Calculated properties

AlN, Pt atom occupying an Al lattice site (PtAl), charge 0, spin 3/2, about C3v symmetry, nucleus: Al with 4 N at 1.87 to 1.89 Å, 3.1 Å from the atom with the most spin, mean of 3 alike | DD-PBE0 on HSE06 geometries | ²⁷Al nuclear quadrupole coupling constant (NQCC) 2.62 MHz | net unpaired spin inside the atomic Voronoi polyhedron 0.008 electrons